DFT (LDA) predicts that Cd substituting for Na in Na (Im-3m) (1 in 32) (remark: doubtful: it includes the strain energy of another functional's geometry) has a ΔE_sub of 0.04 eV.
DFT (r2SCAN) predicts that a Cl-on-F substitution (ClF) in monoclinic AgCrTeF2 (P2/m, monoclinic) (1 in every 12 substituted) has a ΔE_sub of 2.44 eV.
WC gives a Zn-on-Ni substitution (ZnNi) in tetragonal Sc3Ru2Ni (P4/mmm, tetragonal) (1 in every 4 substituted) (remark: doubtful: it includes the strain energy of another functional's geometry) a ΔE_sub of 0.15 eV.
DFT (r2SCAN) predicts that a S-on-N substitution (SN) in tetragonal Fe6Ga2N (P4/mmm, tetragonal) (1 in every 4 substituted) has a ΔE_sub of 1.76 eV.